DFT results

r2SCAN+rVV10 run on Sr2OIBr (No. 12) finished: I quadrupolar coupling magnitude = 39.2 MHz, position of the highest-frequency peak in the iodine NQR spectrum = 11.0 MHz, V_zz at the Br nucleus = 5.90 ×10²¹ V/m², η_Q(Br) = 0.35, Br quadrupolar coupling magnitude = 44.1 MHz, position of the highest-frequency peak in the bromine NQR spectrum = 22.5 MHz
r2SCAN run on AlZn2Rh5 (No. 139) finished: heat of formation = -0.44 eV atom⁻¹
r2SCAN run on NiCu3S4 (No. 121) finished: volume-normalized absorption cross section of a small nanosphere in water (400–700 nm) = 56 μm²/μm³, volume-normalized absorption cross section of a small nanosphere in water (700–1350 nm) = 4.9 μm²/μm³
r2SCAN+rVV10 run on Sc3SeBr4Cl3 (P3m1) finished: convex hull distance ΔE_hull = 26 meV/atom, cohesive energy = 4.43 eV atom⁻¹, calculated density = 3.51 g/cm³
r2SCAN run on triclinic samarium borate (remark: 4f levels left out) finished: convex hull distance ΔE_hull = 10 meV/atom, calculated density = 5.91 g/cm³
r2SCAN run on Cu4Zr2As5 (No. 139) finished: optical reflectivity R at 450 nm = 49 %, optical reflectivity R at 550 nm = 53 %, optical reflectivity R at 633 nm = 56 %, optical reflectivity R at 650 nm = 57 %
r2SCAN+U run on ZnTi2(PO4)3 (R-3c) finished: heat of formation = -2.69 eV atom⁻¹
HSE06 run on MgCeBa3S6 (No. 167) finished: calculated bandgap energy = 2.21 eV
r2SCAN+rVV10 run on K3Se2S (P-62m) finished: shortest S–S distance = 2.13 Å, shortest Se–Se distance = 2.41 Å, shortest K–S bond length = 3.19 Å
r2SCAN run on NpCa2F8 (No. 139) finished: electron density-of-states effective mass = 16 m₀, effective DOS N_c (T = 300 K) = 1.7e+21 cm⁻³, E(next same-spin CB) − E(lowest CB) = 0.04 eV, energy offset to the CBM of the other spin channel = 1.03 eV, valence-band density-of-states effective mass = 33 m₀, effective DOS N_v (T = 300 K) = 4.7e+21 cm⁻³
HSE06 run on VAcSrO4 (No. 107) finished: calculated bandgap energy = 2.07 eV
r2SCAN run on SnAu3Mg2Sr3 (No. 38) finished: DOS at the Fermi level = 0.56 per eV per atom
r2SCAN+U run on Rb2CrCl5·H2O (No. 62) finished: m_e* = 6.10 m₀
r2SCAN run on Al9Mn2Ba (No. 191) finished: total magnetic moment per atom = 0.32 μB per atom
r2SCAN+U run on NpTl2I2Cl4 (No. 139) finished: average Tl Bader charge = 0.75 e, average Np Bader charge = 2.21 e, average I Bader charge = -0.54 e, average Cl Bader charge = -0.66 e
r2SCAN run on queitite (Pb4Zn2Si3O15S) finished: effective hole mass 20° away from the [101] direction = 1.7 m₀, effective hole mass 13° away from the [10−1] direction = 1.9 m₀, m*_h,b = 4.7 m₀
r2SCAN run on Zr3MgSc2 (No. 63) finished: ω_p = 2.15 eV, √⟨v_F²⟩ = 2.10 ×10⁵ m/s, ρλ = 24.4 ×10⁻¹⁶ Ω m², lowest plasma frequency ω_p = 1.89 eV, maximum plasma frequency = 2.31 eV, ρ_0λ along the best axis = 22.0 ×10⁻¹⁶ Ω m²
r2SCAN run on Ca5PtAu2 (Pbam) finished: ε″ (interband, 3 eV) = 2.4, ε″ (interband, 5 eV) = 4.7
r2SCAN run on Zn2PtNi5 (No. 65) finished: calculated bandgap energy = 0.00 eV
r2SCAN run on SnZnTeO6 (No. 163) finished: electron density-of-states effective mass = 0.26 m₀, effective DOS N_c (T = 300 K) = 3.3e+18 cm⁻³, energy separation between the two lowest conduction bands = 1.99 eV, effective mass (holes) = 4.5 m₀, valence-band density-of-states effective mass = 13 m₀, effective DOS N_v (T = 300 K) = 1.2e+21 cm⁻³
r2SCAN run on PtPd6Ti2 (No. 12) finished: bulk modulus B = 199 GPa
r2SCAN run on TiInMnS3 (No. 63) finished: Mn 3d contribution to N(E_F) in states per eV per Mn atom = 0.25, In 5s contribution to N(E_F) in states per eV per In atom = 0.055, In 5p contribution to N(E_F) in states per eV per In atom = 0.15, Ti 3d contribution to N(E_F) in states per eV per Ti atom = 1.29, S 3p contribution to N(E_F) in states per eV per S atom = 0.072
r2SCAN run on Au2Cu5Pd2 (No. 12) finished: absorptive part ε_2 of the interband dielectric function averaged from 800 to 2500 nm = 21
HSE06 run on ordered KI0.5Br0.5 (No. 59) finished: calculated bandgap energy = 4.97 eV